DFT results

According to r²SCAN, W2Si (space group I4/mcm, no. 140) has a mean atomic volume of 14 Å^3/atom.

In experiments on V4O7 (P-1), the band gap is 0.15 eV. According to HSE, tetravanadium heptoxide (space group P-1, no. 2) has a computed minimum direct band gap of 2.16 eV, a ρ_calc of 4.74 g/cm³ and an E_hull (compound itself excluded from the hull) of 3 meV per atom.